Li2BrI (space group P3m1), neutral Br vacancy, 36-atom cell, from the pure elements
functional: PBE+D3
remark: doubtful: it includes the strain energy of another functional's geometry
formation energy E_f: 4.6 eV

rhombohedral InAlPAs (space group R3m, no. 160), (11-20) surface, slab thickness = 8.2 Å
functional: PBEsol
remark: doubtful: it includes the strain energy of another functional's geometry
E_surf: 0.6 J/m2

cubic YRuBi (space group F-43m, no. 216)
functional: PBE
a: 6.667 Å

MgGaAlO4 (space group Imma), neutral Mg vacancy, 28-atom cell
functional: PBEsol
remark: doubtful
net μ_spin per cell: 2 μB

rhombohedral NaLiNb2O6 (space group R3, no. 146)
functional: AM05
enthalpy of mixing ΔH_mix from the R3c end members LiNbO3 and NaNbO3: 15.82 meV atom⁻¹

orthorhombic Li2Sr2CTe (space group Pmn21, no. 31), (100) surface, slab thickness = 6.2 Å
functional: PET-OMat-S (machine-learned potential)
E_surf: 0.1 J/m2

hexagonal W2AlN (space group P63/mmc, no. 194), (10-10) surface, slab thickness = 7.4 Å
functional: PBE
DOS within ~0.2 eV of E_F: 0.626 states/eV per atom

B1 NbC, (001) surface, slab thickness = 13.4 Å
functional: LDA
electron work function: 4.1 eV
measured: NbC (Fm-3m): work function 3.8 eV